Computed values

compound & space group & system & theory & remark & result \\
\hline
triclinic Nb$_{10}$Ga$_3$Sn$_3$ & P1 & neutral vacancy on the niobium sublattice (site 5 of 6), 32-atom simulation cell & optB88-vdW & - & average DOS within approximately ±0.4 eV of the Fermi level 0.661 states/eV per atom \\
4Hb-TaS2 & P63/mmc & - & rVV10 & - & average DOS within approximately ±0.4 eV of the Fermi level 0.543 states/eV per atom \\
MnInCu$_{2}$Se$_{4}$ & I$\bar{4}$2m & - & DFT (PBEsol) & - & average DOS within approximately ±0.4 eV of the Fermi level 0.322 states/eV per atom; spin polarization around the Fermi energy 75.47 %; largest single-site spin moment (m$_{max}$) 3.793 Bohr magnetons \\
rhombohedral SnPbSi$_4$CGe$_5$ & R3 & - & DFT (PBEsol) & - & average DOS within approximately ±0.4 eV of the Fermi level 0.221 states/eV per atom \\
trigonal Zr$_2$PdNi$_3$Al$_2$ & P3m1 & - & r2SCAN+SOC & - & average DOS within approximately ±0.4 eV of the Fermi level 0.576 states/eV per atom \\
orthorhombic Ag$_5$In$_3$ & Cmmm & cadmium substituting for indium (next to 8 Ag and 4 In), 1 in every 12 substituted & BEEF-vdW & - & average DOS within approximately ±0.4 eV of the Fermi level 0.309 states/eV per atom \\
Zr4IrPt & P4/mcc & - & DFT (PBEsol) & - & average DOS within approximately ±0.4 eV of the Fermi level 1.168 states/eV per atom; Hill shear modulus 34.38 GPa; E$_{Hill}$ 95.88 GPa; elastic stiffness c11 202.0 GPa; elastic stiffness c12 163.2 GPa; elastic stiffness c13 99.42 GPa \\
monoclinic ordered Ba$_2$C$_2$Br$_{0.5}$Cl$_{0.5}$ & C2 & - & SCAN & doubtful: the average over energy may be far from the value at the Fermi level itself, and can even change the other way & average DOS within approximately ±0.4 eV of the Fermi level 0.364 states/eV per atom \\
orthorhombic Mo$_3$VS$_4$Te$_4$ & Imm2 & neutral vacancy on the sulfur sublattice (next to 2 Mo and 1 V), 24-atom simulation cell & r2SCAN+rVV10 & - & average DOS within approximately ±0.4 eV of the Fermi level 0.234 states/eV per atom \\
orthorhombic Sr$_2$Au$_3$Ga & Pmm2 & neutral vacancy on the gold sublattice (next to 3 Au), 24-atom simulation cell & mBEEF & - & average DOS within approximately ±0.4 eV of the Fermi level 0.501 states/eV per atom \\
Heusler MnCo$_2$Sb & Fm-3m & - & r2SCAN meta-GGA & - & average DOS within approximately ±0.4 eV of the Fermi level 0.204 states/eV per atom; spin polarization around the Fermi energy 90.46 %; largest single-site spin moment (m$_{max}$) 3.642 Bohr magnetons \\
trigonal Zr$_3$CrAl$_2$C$_2$ & P3m1 & iron substituting for chromium, 1 in every 4 substituted & HSE06 hybrid DFT & - & average DOS within approximately ±0.4 eV of the Fermi level 0.286 states/eV per atom; spin polarization around the Fermi energy 6.57 %; total spin moment m$_s$ of the cell 10.15 Bohr magnetons; largest single-site spin moment (m$_{max}$) 3.324 Bohr magnetons \\